Computed values

the reaction MoOBr3* → MoOBr2* + Br* on Mo(111); optB88-vdW//rev-vdW-DF2 (remark: the same calculation in rev-vdW-DF2 missed its lab check); E_TS − E_IS, with the adsorbed reactant as initial state 0.02 eV
reaction Ru(CH3C(O)CHC(CH2)O)(acac)2* → Ru(acac)2* + CH3C(O)CHC(CH2)O* on Ru(10-15), acac: acetylacetonate; r2SCAN+rVV10//rev-vdW-DF2 (remark: the same calculation in rev-vdW-DF2 missed its lab check); E_TS − E_IS, with the adsorbed reactant as initial state 0.71 eV